DFT results

Calculations on WBrCl3 in #2 with r2SCAN+U+rVV10 yield a highest lattice vibrational frequency of 386 cm^-1, an ωLO,max at Γ of 386 cm^-1, a DOS-weighted average phonon frequency ωav of 169 cm^-1, a first-moment Debye temperature of 324 K, a maximum phonon gap width Δω_max of 42 cm^-1 and an energy of zero-point lattice vibrations of 31.4 meV atom⁻¹.